| Compound | Space group | System | Method | Result | experimental value |
|---|---|---|---|---|---|
| B4P2AsSb | Amm2 | - | DFT (r2SCAN) | a-axis lattice constant 3.371 Å; b lattice parameter 6.753 Å; c-axis lattice parameter 9.604 Å; density 4.585 g/cc; mean NN distance 2.024 Å; shortest As–neighbor distance in the first coordination shell 2.076 Å | - |
| manganese iron silicide MnFe2Si | Fm-3m | +1.6% equibiaxial strain in (110) | MVS | net magnetic moment μ 1.73 μB per atom | unstrained MnFe2Si (L2_1, Fm-3m): saturation moment per atom = 0.44 μB |
| intermetallic CaCu2Sn2 | C2/m | -1% uniaxial deformation along [001] | DFT (LDA) | DOS within ~0.2 eV of EF 0.370 states/eV per atom | - |
| Ag2CdSiSSe3 | Cm | -1% biaxial strain in the (001) plane | DFT-PBEsol | V/N 23.9 Å³/atom | - |
| AgSb3O6 | P2/m | with the lattice vectors of AgBi3O6 | DFT (r2SCAN) | softest optical mode frequency at q = 0 (negative if unstable) -171.6 cm^-1 | - |
| TiSi2C3 | P3m1 | - | hybrid DFT (HSE06) | calculated minimum direct energy gap 2.074 eV; harmonic mean of the directional hole effective masses 0.680 m0; G_VRH 93.08 GPa; E_Hill 243.1 GPa; C11 415.0 GPa; C12 113.7 GPa | - |
| intermetallic Mg2AuAg | P4/mmm | - | DFT-PBEsol | E_f -0.43 eV per atom | - |
| lutetium tungsten oxide LuWO4 | P2/c | +2.4% equibiaxial strain in (010) | DFT-PBEsol | softest optical mode frequency at q = 0 (negative if unstable) 76.47 cm^-1 | - |